We ran r2SCAN on CdTe [F-43m] (in tension along [211], other stresses relaxed) and found that its lateral strain in the [01-1] direction at 1% elongation is -0.4 %, its lateral strain in the [01-1] direction at 2.5% elongation is -1.1 %, its lateral strain in the [01-1] direction at 5% elongation is -2.0 %, its lateral strain in the [01-1] direction at 7.5% elongation is -2.8 %, its lateral strain in the [01-1] direction at 10% elongation is -3.6 % and its lateral strain in the [01-1] direction at 12.5% elongation is -4.2 %. When silver [Fm-3m] (under uniaxial tension along [100], all other stress components relaxed) is calculated with r2SCAN (remark: past the first instability in r2SCAN), the transverse strain perpendicular to the loading direction and to [010] at 27.5% tensile strain is -6.1 %, the transverse strain perpendicular to the loading direction and to [010] at 30% tensile strain is -6.2 %, the transverse strain perpendicular to the loading direction and to [010] at 32.5% tensile strain is -6.4 %, the transverse strain perpendicular to the loading direction and to [010] at 35% tensile strain is -6.6 %, the transverse strain perpendicular to the loading direction and to [010] at 37.5% tensile strain is -6.7 % and the transverse strain perpendicular to the loading direction and to [010] at 40% tensile strain is -6.8 %. When niobium trialuminide [I4/mmm] (D022 structure, uniaxial tension along [100] at a constant hydrostatic pressure of 8 GPa, all other stress components relaxed, stress and strain measured from the hydrostatic state) is calculated with r2SCAN, the transverse strain perpendicular to the loading direction and to [010] at 1% tensile strain is -0.1 %, the transverse strain perpendicular to the loading direction and to [010] at 2.5% tensile strain is -0.3 %, the transverse strain perpendicular to the loading direction and to [010] at 5% tensile strain is -0.5 %, the transverse strain perpendicular to the loading direction and to [010] at 7.5% tensile strain is -0.6 %, the transverse strain perpendicular to the loading direction and to [010] at 10% tensile strain is -0.6 % and the transverse strain perpendicular to the loading direction and to [010] at 12.5% tensile strain is -0.6 %. When InAs [F-43m] (under a constant hydrostatic tension of 2 GPa, in tension along [111], other stresses relaxed, stress and strain counted from the hydrostatic state) is calculated with r2SCAN, the lateral strain in the [1-10] direction at 14.1% elongation is -1.4 %, the lateral strain in the [1-10] direction at 15% elongation is -1.4 %, the lateral strain in the [1-10] direction at 16.2% elongation is -1.3 % and the lateral strain in the [1-10] direction at 17.5% elongation is -1.3 %.